DFT results

| Compound | Symmetry | Theory | Volume [Å^3/atom] |
|---|---|---|---|
| PtAsP | P213 | r2SCAN | 16.8 |
| Mn2Sc2O7 | Fd-3m | r2SCAN+U | 10.0 |